| Compound | Space group | Functional | Volume [Å³/atom] |
|---|---|---|---|
| CaAs2 | P2_1/m, monoclinic | r2SCAN meta-GGA | 23 |